We ran HSE06 hybrid DFT on ZrTa3Pt2Ge4 (space group Cm, #8) (+0.5% uniaxial strain along [001]) and found that its density of states within about 0.2 eV of the Fermi level is 0.284 states/eV per atom, its energy relative to the unstrained cell is 0.196 meV/atom and its uniaxial stress, positive in tension is 0.614 GPa.
We ran DFT (PBEsol) on Mn4PdPtNi4 (space group P4/m) and found that its density of states within about 0.2 eV of the Fermi level is 0.624 states/eV per atom, its spin polarisation near the Fermi level is 30.08 %, its largest spin moment on one atom is 3.397 μB, its magnetocrystalline anisotropy per volume (positive for an easy axis) is 2.811 MJ/m³, its orbital moment of the most magnetic element is 0.023 μB and its shear modulus (Hill average) is 75.05 GPa.
We ran r2SCAN meta-GGA on ScRh4Al3 (space group Pmmm, #47) (on the lattice of ScRh4Ga3) and found that its density of states within about 0.2 eV of the Fermi level is 0.277 states/eV per atom.
We ran DFT-LDA on RuCo2NiGe2 (space group P3m1, #156) and found that its density of states within about 0.2 eV of the Fermi level is 0.850 states/eV per atom, its spin polarisation near the Fermi level is -11.27 %, its elastic constant C11 is 331.2 GPa, its elastic constant C12 is 258.3 GPa, its elastic constant C13 is 146.6 GPa and its elastic constant C33 is 402.0 GPa.
When ScCu5Au4 (space group C2/m, #12) is calculated with AM05, the density of states within about 0.2 eV of the Fermi level is 0.349 states/eV per atom.
When V5Ru4Ir (space group P4/mmm) is calculated with r2SCAN meta-GGA, the density of states within about 0.2 eV of the Fermi level is 1.281 states/eV per atom.
When Ca6AlSnO2 (space group Fm-3m, #225) is calculated with DFT (PBEsol), the density of states within about 0.2 eV of the Fermi level is 0.623 states/eV per atom.
When Au2NiSn (space group P4/mmm, #123) is calculated with WC, the density of states within about 0.2 eV of the Fermi level is 0.647 states/eV per atom and the mean Fermi velocity is 5.094 10⁵ m/s.
When Pt5Ag3 (space group Amm2, #38) (-0.5% biaxial strain in the (001) plane) is calculated with HSE06 hybrid DFT, the density of states within about 0.2 eV of the Fermi level is 0.569 states/eV per atom.
We ran BEEF-vdW on Zr3Mo2C2N3 (space group R3m, #160) (at 5 GPa) and found that its density of states within about 0.2 eV of the Fermi level is 0.462 states/eV per atom.
When Ta4AlGe (space group I422, #97) is calculated with DFT-LDA, the density of states within about 0.2 eV of the Fermi level is 0.602 states/eV per atom.
When TiNi6Al (space group Pmm2) (on the lattice of TiCu6Al) is calculated with HSE06 hybrid DFT, the density of states within about 0.2 eV of the Fermi level is 0.339 states/eV per atom.
When Ni4Co2AuIn3 (space group Pm, #6) (+1.5% biaxial strain in the (001) plane) is calculated with vdW-DF-cx, the density of states within about 0.2 eV of the Fermi level is 1.149 states/eV per atom, the spin polarisation near the Fermi level is -54.60 % and the largest spin moment on one atom is 1.792 μB.
We ran LAK on In4BPSb4 (space group R3m, #160) and found that its density of states within about 0.2 eV of the Fermi level is 0.112 states/eV per atom.
We ran mBEEF on Ti2WS4Se2 (space group Cm, #8) and found that its density of states within about 0.2 eV of the Fermi level is 0.443 states/eV per atom.
When PtAu4Cu3 (space group Pmmm, #47) (on the lattice of NiAu4Cu3) is calculated with HISS (remark: doubtful: it relaxed to a cell whose proportions differ from the given one's by over 8%), the density of states within about 0.2 eV of the Fermi level is 0.209 states/eV per atom.
When Ir2AgRu4 (space group Imm2, #44) (at 4 GPa) is calculated with r2SCAN meta-GGA, the density of states within about 0.2 eV of the Fermi level is 0.942 states/eV per atom.
We ran r2SCAN+rVV10 on YFeB (space group P4/nmm, #129) (+3% biaxial strain in the (001) plane) (remark: doubtful: it relaxed to a cell whose proportions differ from the given one's by over 8%) and found that its density of states within about 0.2 eV of the Fermi level is 0.637 states/eV per atom, its spin polarisation near the Fermi level is -30.57 %, its largest spin moment on one atom is 1.729 μB, its energy relative to the unstrained cell is 17.65 meV/atom and its mean in-plane stress, positive in tension is 6.185 GPa.
When SrMoAsO2 (space group P4/mmm) is calculated with HSE06 hybrid DFT, the density of states within about 0.2 eV of the Fermi level is 0.221 states/eV per atom.
When NiCo3 (space group P4/mmm) is calculated with DFT-LDA, the density of states within about 0.2 eV of the Fermi level is 1.466 states/eV per atom, the spin polarisation near the Fermi level is -78.01 % and the largest spin moment on one atom is 1.683 μB.
When Hf5ZrZn2O2 (space group Amm2) (at 8 GPa) is calculated with r2SCAN meta-GGA, the density of states within about 0.2 eV of the Fermi level is 0.548 states/eV per atom.
We ran HSE06 hybrid DFT on TiCr5Ga2 (space group P-4m2, #115) (+1.5% uniaxial strain along [100]) and found that its density of states within about 0.2 eV of the Fermi level is 0.358 states/eV per atom.
When BaSrMnZn2As2O2 (space group I4mm, #107) (+0.5% biaxial strain in the (001) plane) is calculated with BEEF-vdW (remark: doubtful: the average over energy may be far from the value at the Fermi level itself, and can even change the other way), the density of states within about 0.2 eV of the Fermi level is 0.183 states/eV per atom and the spin polarisation near the Fermi level is -49.99 %.
When FeCoSi (space group P63/mmc, #194) is calculated with LDA (VWN), the density of states within about 0.2 eV of the Fermi level is 1.145 states/eV per atom, the spin polarisation near the Fermi level is -38.20 % and the largest spin moment on one atom is 1.675 μB.